Calculated properties

formula; method; bulk modulus [GPa]; experimental value
titanite-type CaSi2O5; MS2; 177; bulk modulus = 178.2 GPa (titanite structure, A2/a, isothermal, high-pressure phase, K' fixed at 4, high-pressure X-ray diffraction)